First-principles data

GGA-PBEsol gives ScTi2InC (P2/m) a DOS near E_F (about ±0.4 eV) of 0.666 states/eV per atom. r²SCAN gives a neutral Nb vacancy (site 2 of 2) in Nb4GaC2 (R-3m) (28-atom cell) a DOS near E_F (about ±0.4 eV) of 0.408 states/eV per atom. HSEsol predicts that a neutral vacant aluminum site (Va_Al) (site 1 of 3) in ordered In₁.₅Al₁.₅NAs₂ (P3m1) (36-atom simulation cell) has a DOS near E_F (about ±0.4 eV) of 0.206 states/eV per atom. r2SCAN-L predicts that a neutral oxygen interstitial (Oᵢ) in Al3 B1 N2 P2 (P3m1) (32-atom simulation cell) has a DOS near E_F (about ±0.4 eV) of 0.080 states/eV per atom. r²SCAN gives arsenic replacing cobalt (As_Co) in Co1 Ta2 (I4/mcm) (substitution level 1/8) a DOS near E_F (about ±0.4 eV) of 0.847 states/eV per atom. r²SCAN gives Ag1 Hf5 Sn3 (P6₃/mcm) a DOS near E_F (about ±0.4 eV) of 0.636 states/eV per atom. GGA-PBEsol gives a neutral platinum-on-copper antisite defect (Pt_Cu) in Ba1 Cu1 Pt1 (P-6m2) (24-atom simulation cell) a DOS near E_F (about ±0.4 eV) of 0.436 states/eV per atom. HSE06+D3(BJ) predicts that a neutral Se vacancy (site 2 of 6) in TiHfTaSe6 (P3m1) (36-atom cell) has a DOS near E_F (about ±0.4 eV) of 0.310 states/eV per atom.